According to r2SCAN meta-GGA, Sn3S2Te [P-3m1] (remark: without LO-TO splitting) has a highest zone-center phonon of 218 cm⁻¹.